r²SCAN-D4/SMD//B3LYP-D4 gives the aqueous cleavage of the Ge-Ge bond of Ge(OH)2-Ge on an edge of a ten-atom cage cut from germanium and capped with H, as on a (100) face (a cluster model of germanium) by HF (1 M etchant, 3 more waters treated explicitly, associative channel) (remark: this method missed its lab check) a Gibbs energy change ΔG for forming the prereaction complex from the separated reactants at 25 °C of 6.2 kJ mol⁻¹, a relative Gibbs free energy of TS1 (Ge-F bond forming and 2 H transfers, 25 °C, separated reactants set to zero) of 55.4 kJ mol⁻¹, a Gibbs free energy at 25 °C of adduct intermediate Int1 referenced to the infinitely separated reactants of 56.8 kJ mol⁻¹, a Gibbs energy change from the separated reactants to transition state 2 (Ge–Ge bond scission) at 25 °C of 109.7 kJ mol⁻¹, a Gibbs energy of the 2nd intermediate with respect to the infinitely separated reactants at 25 °C (bond ruptured, new group attached to the centre) of 105.0 kJ mol⁻¹ and a Gibbs energy at 25 °C of the third reaction intermediate (bond broken, new group bonded to the center) minus that of the separated reactants of 112.2 kJ mol⁻¹. DFT-PBEsol gives the band of the antisymmetric N-H stretch of NH2 bonded to Ge (one mode per cell) at the reacting site after the step NH3(g) → NH2* + H* (at the two atoms of one dimer (bare Ge and bare Ge)) on otherwise H-covered Si(001)-2×1 (2.4 nm² cell) (remark: not checked against measurements; the product may have lower forms; rough, from few k-points) an in-plane infrared intensity I_x + I_y per cell of 48 km/mol. LC-ωPBE-D3(BJ)/SMD//B3LYP-D4 predicts that aqueous-phase scission of the tin–oxygen bond in Sn(OH)3-OSn(OH)3 (a molecular model for SnO2) by the Cl⁻ ion (plus 3 explicit H2O, etchant conc. 1 M, route beginning with attachment of the incoming group to the metal) (remark: this method missed its lab check; the metal has fewer neighbors than in many solids, so may react far more easily than its film; the metal may hold too few waters; ωB97M-V's barriers on metals are below measured ones; forms with a further bridge, which can be much lower, were left out) has a Gibbs energy of activation at 25 °C taken as the largest increase from the reactants or any preceding minimum of 46.5 kJ mol⁻¹ and a common logarithm of the transition-state theory (TST) rate per bond per second in 1 molar etchant at 25 °C of 4.7. rev-vdW-DF2 gives CH3CH2CHC* on Si-terminated TiSi2(021) (C49 phase, cell with a < c < b) a shortest interfacial C–Si bond, adsorbate C to surface Si of 1.84 Å, a shortest interfacial C–Ti bond, adsorbate C to surface Ti of 2.27 Å and a max. C-C bond length (adsorbate) of 1.53 Å. optB88-vdW//rev-vdW-DF2 predicts that N2(ads) → 2 N(ads) on Mo(110) with 10.7 preadsorbed O atoms per nm² (surface cell area 1.12 nm²) (remark: the same calculation in rev-vdW-DF2 missed its lab check on clean surfaces' barriers; the layer has a lower arrangement that the search missed; the barrier may be far too high, as the path may not begin at the reactant's lowest pose; the layer rearranges into a higher form than its reference, and a lower one may exist) has an intrinsic activation energy of the surface step, from the adsorbed reactant of 1.31 eV, a TS energy vs. gas-phase reactant of 0.64 eV and a coverage-induced shift of the transition-state energy from its clean-surface value, both relative to the gas phase of 1.58 eV. RPBE//r²SCAN+rVV10 gives the reaction HF(g) → F(surface) + 1/2 H2(g) on TiN(100) slab, initially bare, with F surface coverage of 16.8 atoms per square nanometre (0.71 nm² surface cell) (remark: not checked against measurements; a rebuilt layer, which a real surface needn't reach; the slab may be too thin) a coverage-averaged reaction energy, 0 → this coverage of -0.88 eV. transition-state theory on optB88-vdW//r²SCAN+rVV10 gives the reaction O-[C4H12NSi]* + MoO2Br2 → O-MoOBr2(O[C4H12NSi])* at a full inhibitor layer of bis(dimethylamino)dimethylsilane (bound by SiMe2(NMe2)2 + H* → SiC4H12N* + C2H7N; 1.8 per nm²), less one molecule per cell, on amorphous Al2O3 with 7.2×10¹⁴ OH/cm² (in-plane cell area 1.11 nm², pressure of the gas 10 Pa) (remark: not checked against measurements; an unconfirmed saddle; one patch of a glass that a learned potential made; other bonds change too; the product can fall back, so it assumes a further step that takes 1 s; the slab has a lower form; with estimated vibrations) a log10(net TOF / s⁻¹) at 250 °C, without competing reactions of -4.4, a log10(net TOF / s⁻¹) at 400 °C, without competing reactions of -6.5 and a log10(net TOF / s⁻¹) at 550 °C, without competing reactions of -7.9. DFT-HSE06 predicts that a vacant O site with nitrogen introduced, located close to where amorphous Al2O3 meets the (001) face of bixbyite In2O3 (a-Al2O3 side of interface 1, d = 5.2 Å) (remark: one site in one model; one charge is only metastable; includes a wider rearrangement of the stack; this method missed its lab check) has a +2/+1 transition level above the VBM of bixbyite In2O3 of 3.04 eV. DFT-PBEsol gives tetragonal P42/nmc Hf0.5Zr0.5O2 (in-plane cell vectors of the polar phase's (111) plane scaled by -2% biaxial strain, own orientation of lowest energy, one special quasi-random Hf16Zr16O64 cell) (remark: not checked against measurements; the tetragonal cell is distorted, and is tetragonal only on average) a shortest cell edge in the pseudocubic setting of 5.114 Å, a middle pseudocubic lattice parameter of 5.117 Å and a maximum pseudocubic lattice parameter of 5.260 Å. CCSD(T)//ωB97X-D3(BJ) predicts that F atom loss from gaseous TeOF to form TeO (remark: not checked against measurements) has a 0 K bond dissociation energy of 3.73 eV. DFT-HSE06 predicts that nitrogen on the oxygen site with added fluorine near the interface of a-Al2O3 on a-InGaZnO4 (a-InGaZnO4 side of interface 1, d = 2.5 Å) (remark: one site in one model; the glass itself may hold the carrier; includes a wider rearrangement of the stack; an unsure charge correction; this method missed its lab check) has a (+1/-2) charge transition level above the VBM of amorphous InGaZnO4 of 2.00 eV. r²SCAN+rVV10 predicts that layered hexagonal AlN constrained to remain unbuckled with B/(total cations) = 8.33% and the dopants filling entire cation rows along the c direction (supercell of Al44B4N48, σ_ij = 0 for all components) (remark: not checked against measurements) has a ΔE vs. wurtzite (B4) of 319.6 meV per formula unit. HSE06 on r²SCAN geometries predicts that InP (F-43m) with S on 6.25% of the P sites (1.2×10²¹ cm⁻³) (periodic array of neutral dopants, at the undoped r2SCAN+rVV10 lattice, no spin-orbit coupling) (remark: not checked against measurements; the sampled k-points may miss some valleys) has a Fermi energy above the conduction band edge for jellium doping of the pure host to the same electron density of 1.104 eV. PBEsol on r²SCAN geometries predicts that Ga_Zn at the (11-20) prismatic stacking fault in zinc oxide (space group P63mc) (1/2[1-101] translation, in the +1 charge state) (remark: not checked against measurements) has a ΔE_seg (site adjacent to the fault plane, nearest position, negative = segregation favored) of 0.040 eV and an E_seg at the most stable site near the fault, negative for binding of -0.076 eV. HSE06 ΔSCF on r²SCAN geometries predicts that an oxygen divacancy in romarchite (tin monoxide) (charge +2, atom: Sn with 2 O at 2.18 to 2.20 Å, 2.1 Å from the defect) (remark: such values missed their lab check, which had only other elements) has a Sn 3d XPS chemical shift relative to the defect-free host of -0.27 eV. non-spin-polarized r²SCAN+rVV10//rev-vdW-DF2 predicts that CH2CHCHCH2O* → CH2CHCHCHO* + H* on Ir(211) (remark: the same calculation in rev-vdW-DF2 missed its lab check; these minima needn't be the lowest) has a forward energy barrier measured from the nearest reactant-side minimum along the reaction path of 0.552 eV and a reverse barrier from the local minimum just after the transition state of 0.666 eV. PBEsol on r²SCAN+rVV10 geometries gives a Ruddlesden-Popper Sr2TiO4 supercell (4 f.u.) containing 1 La on the Sr sublattice and 1 Sc on the Ti sublattice (lowest arrangement found, stress-free, space group P1, the ideal Ruddlesden-Popper cell's axes a ≤ b) (remark: not checked against measurements) a mean Born dynamical charge of titanium in the a direction of 6.60 e, a mean titanium dynamical effective charge along the b axis of 6.65 e, a mean titanium Born dynamical charge along c of 5.02 e, a mean Born dynamical charge of scandium in the a direction of 4.72 e, a mean scandium dynamical effective charge along the b axis of 4.90 e and a mean scandium Born dynamical charge along c of 3.71 e. HSE06 ΔSCF on r²SCAN+rVV10 geometries predicts that a C atom (bonded to 3 H and O) of intact adsorbed MeOH on dried a-SiO2 slab with a free OH coverage of 1.4 nm⁻² and strained Si exposed at the surface (coverage = 0.69/nm2) (remark: not checked against measurements; one small patch, and a learned potential made the glass; the surface is metastable, as it has a lower form) has a C 1s core-level shift (CLS) with respect to carbon bonded to 3 H and one O in the free methanol molecule of 1.31 eV. RPBE on rescaled PBEsol geometries gives the type-B ledge (close-packed, with a triangular microfacet as its riser) on the (111)-oriented surface of rhodium (space group Fm-3m) (non-reconstructed, one atomic layer in height) (remark: the same calculation in r2SCAN+rVV10 missed its lab check) a step formation energy β per unit length extrapolated to infinite terrace width from 5.4–14.6 Å wide terraces of 146.0 meV/Å. B2GP-PLYP-D3(BJ)//ωB97X-D3(BJ) predicts that the gas-phase dissociative ionization e⁻ + InH2(OMe) → InH2⁺ + OCH3 + 2 e⁻ (remark: not checked against measurements) has an E_th (thermochemical, 0 K) of 10.02 eV. r²SCAN+rVV10 gives a capacitor stack at 0 V (film: wurtzite AlN (0001), both electrodes: Hf (0001)) (8 cation planes thick, hcp Hf strained to fit the film, single domain) (remark: not checked against measurements) a min. principal electrode strain for lattice matching to the film (tensile > 0) of -2.6 % and an electrode ε_1 (higher principal value, matched to film, tensile +) of -2.6 %. transition-state theory on r²SCAN+rVV10 gives the reaction Si-C + H2 → Si-H + H-C of one molecule with one Si-C bond in amorphous SiOCN with 11 at.% H (Si40O40N18C10H14 model) (at one 1.99 Å bond picked for a low transition state, with the attacked Si bonded to 2 O, 1 N and 1 C, and the leaving C to 4 Si at angles of 101°, 109° and 119° to the bond) (remark: not checked against measurements; the glass is a bond-switching model; other bonds change too; may be several orders of magnitude too high; no tunnelling or back reaction) an intrinsic rate constant at 25 °C with the molecule in place at the bond (log10 of the value in s⁻¹) of -26.2 and a reaction rate per bond at 25 °C in equilibrium with a gas reservoir at 1 bar (log10 of the value in s⁻¹) of -28.1. ωB97M-V/SMD//B3LYP-D4 gives the cleavage of the Si–Ge bond by aqueous OH⁻ in the Si(GeH3)3-GeH3 cluster model of SiGe (1 M etchant, 3 more waters treated explicitly, associative channel) (remark: this method missed its lab check; no saddle was found, so a constrained structure stands in for it) a Gibbs free energy of TS2 (Si–Ge bond cleavage) relative to the separated reactants at 25 °C of 48.3 kJ mol⁻¹. r²SCAN+rVV10//rev-vdW-DF2 gives SiIOC(CH3)(CHC(CH3)(O)) on the Si-terminated IrSi(011) surface (b < a < c) (remark: the same calculation in rev-vdW-DF2 missed its lab check) an E_form relative to CH4, H2O, SiH4, HI and H2 gases of 0.91 eV. non-spin-polarized r²SCAN+rVV10//rev-vdW-DF2 in VASP gives the reaction AlHI2* → AlI2* + H* on NiAl(110) (remark: the same calculation in rev-vdW-DF2 missed its lab check; these minima needn't be the lowest) a forward energy barrier measured from the nearest reactant-side minimum along the reaction path of 0.079 eV and a reverse barrier from the local minimum just after the transition state of 0.159 eV. ωB97M-V//ωB97X-D3(BJ) predicts that the gas-phase dissociation SnCl2(thf)⁺ → SnCl2⁺ + THF (thf: tetrahydrofuran) (remark: not checked against measurements) has an energy change on dissociation at 0 K of 2.30 eV. scalar-relativistic Hartree-Fock predicts that a pair of neutral S and Br atoms in vacuum (lowest state identified, atoms colliding head-on, vs. initial relative kinetic energy) (remark: not checked against measurements) has a distance of closest approach at 1000 eV of 0.520 Å and a distance of closest approach at 3000 eV of 0.3433 Å. PBE0-D3(BJ)//ωB97X-D3(BJ) predicts that the gas-phase reaction Hf(CH3O)(MeCp)2(CH3) + HOSiH2OSiH2OH → Hf(OSiH2OSiH2OH)(CH3O)(MeCp)(CH3) + MeCpH (second reactant: a molecular model of a pair of neighbouring silanols; surface modeled: silica; MeCpH: 1-methylcyclopentadiene) (remark: not checked against measurements; the new group bends back onto the metal, which a surface may not allow) has a 298 K reaction enthalpy of -40.1 kJ mol⁻¹. DFT-r2SCAN gives an O atom (bonded to 1 In, 1 Ga and 2 Zn; 3.46 Å from the defect) at interstitial H (charge +1; as a hydroxyl; nearest metals Zn at 2.5 Å, Ga at 2.5 Å, In at 2.6 Å, Ga at 2.7 Å and In at 2.8 Å) in amorphous multicomponent oxide with In, Ga and Zn cations in a mole ratio of 2:1:1 (remark: not checked against measurements; a learned potential made the glass; without the cell's charged background, about 0.2 eV higher per unit of positive charge; with the core hole its sign may differ) an initial-state O 1s core-level shift (CLS) from the mean O binding energy in the defect-free film of 0.44 eV and a defect-induced initial-state shift in the O 1s binding energy of the same atom of 0.00 eV. scalar-relativistic PBE0 predicts that an isolated pair of neutral Li and Br atoms (lowest electronic state found, relative to the separate atoms) (remark: not checked against measurements) has an E_int at R = 1.4 Å of 2.617 eV, an E_int at R = 1.5 Å of 0.148 eV, an E_int at R = 1.6 Å of -1.548 eV and an E_int at R = 1.8 Å of -3.421 eV. DFT-HSE06 gives a Co atom occupying a Si lattice site in zinc-blende GeSi (ordered alloy, total magnetic moment 1 μB for q = 0 and 2 μB for q = -1) (remark: may be a broken-symmetry spin state) an offset ΔQ of the potential energy curve minima for charge states 0 and -1 of 1.93 amu^½ Å and a peak atomic displacement for the 0/-1 charge-state pair of 0.08 Å. r²SCAN+rVV10//rev-vdW-DF2 gives the reaction Ni(iPr-amd)2* + H* → Ni(iPr-amd)* + HiPr-amd* on Ni-terminated δ-Ni2Si(100) (axes b < a < c) (HiPr-amd: N,N'-diisopropylacetamidine, iPr-amd: N,N'-diisopropylacetamidinate) (remark: the same calculation in rev-vdW-DF2 missed its lab check; only an estimate, as no saddle converged) an E_a relative to separately adsorbed reactants of 1.45 eV.